Computed values

formula; space group; system; method; substitution energy [eV]
MnCo2CuN; P2/m; zinc at the copper position, 1 out of 6; DFT-PBEsol; -0.65